GeN8Si4Zr in Pm, -1.2% biaxial strain in the (001) plane by GFN1-xTB (tight binding) (remark: doubtful) => me* 3.45 m₀
AsTaO4 in Cmmm by HSE06@PBE => calculated band gap 1.85 eV
Zn6S5Se in P3m1 by PW91 => V/N 20.6 Å³ per atom
O3-type NaCrS2 in R-3m, -2% biaxial strain in the (0001) plane by PBEsol => maximum spin magnetic moment on a single atom 2.859 μB, energy relative to the unstrained structure 7.009 meV atom⁻¹, half-trace of the in-plane stress tensor (compression negative) -3.166 GPa; vs observed: unstrained NaCrS2 (R-3m): ordered moment 2.48 μB (for Cr, powder neutron diffraction)